First-principles data

Ga substituting for Al near the a-Al₂O₃/a-InGaZnO₄ interface, a-Al₂O₃ side, 0.5 Å from interface 1, site with 4 O nearest neighbors / HISS (remark: one site in one model; shallow levels aren't counted) / equilibrium charge state over the entire bandgap of amorphous InGaZnO₄ 0.00 e
extra H atom at an interstitial site near the amorphous SiO₂/amorphous InGaZnO₄ interface, 1.5 Å inside a-SiO₂ from interface 1, coordinated by 1 O (q = +1) or by 1 In and 1 Zn (q = -1) / HISS (remark: one site in one model; shallow levels aren't counted) / equilibrium charge state over the entire bandgap of amorphous InGaZnO₄ 1 e
Al_Ga-H complex near the a-HfO₂/a-InGaZnO₄ interface, at a depth of 6.4 Å in amorphous InGaZnO₄ from interface 1 / HSE (remark: one site in one model; shallow levels aren't counted) / equilibrium charge state over the entire bandgap of amorphous InGaZnO₄ 1 e